First-principles data

r2SCAN+rVV10 run on polar orthorhombic (Pca21) Hf0.5Zr0.5O2 with Ge on 3.12% of the cation sites and Ti on 3.12% of the cation sites, stress-free, one quasi-random Hf15Zr15GeTiO64 cell finished: average length of bonds to Ge = 1.918 angstrom